Task: estimate the DFT-PBEsol result for the neutral P vacancy in ordered GaP0.25As0.75 (#160) (32-atom supercell).
Answer: average outward displacement of the defect's nearest neighbors -0.108 Å and largest host-atom relaxation distance 0.515 Å

Task: estimate the DFT-PBE result for In (#64).
Answer: near-Fermi-level density of states (DOS, window half-width ≈ 0.2 eV) 0.243 states/eV per atom and mean carrier speed at the Fermi energy 7.520 10⁵ m/s

Q: What does MACE-MPA-0 (machine-learned potential) give for tetragonal MoO2 (100) (thickness t = 4.7 Å)?
A: The surface energy is 1.18 J m-2.

Task: estimate the DFT-r2SCAN result for CNZr2 (#123).
Answer: volume 12.6 Å³ per atom

Q: What does PBE+D3 give for NaPZn (#129)?
A: The computed band gap is 1.21 eV.

Q: What does MACE-MPA-0 (machine-learned potential) give for Ag3Pd (#221)?
A: The volume is 17.2 Å³ per atom.

Task: estimate the DFT-PBEsol result for the neutral Bi vacancy in BiRbTe2 (#194) (32-atom supercell).
Answer: average outward displacement of the defect's nearest neighbors -0.050 Å and largest host-atom relaxation distance 0.057 Å

Q: What does DFT-r2SCAN give for a neutral Sb vacancy in Li6SbAs (R-3m) (32-atom cell) (remark: doubtful)?
A: The total magnetization of the cell is 1 μB.

Q: What does HSE06@PBE give for neutral In on the Al site (site 1 of 2) in ordered In0.5Ga0.5AlO3 (#146) (40-atom supercell)?
A: The computed largest spacing between adjacent energy levels near the Fermi level is 4.465 eV and the computed occupied-unoccupied gap is 4.465 eV.

Task: estimate the DFT-PBE result for the neutral N vacancy (site 2 of 8) in ordered Sn0.5Ge1.5SiN4 (#6) (28-atom supercell).
Answer: total magnetization of the cell 0.959 μB and maximum atom-resolved spin moment 0.526 μB

Q: What does DFT-PBE give for the (001) surface of MnCoSi (Pnma) (6.8 Å film)?
A: The net spin moment is 1.25 μB/atom.

Task: estimate the PBE+D3(BJ) result for a two-dimensional crystal of ClGaTe (#58) (1L nanosheet).
Answer: computed band gap 2.31 eV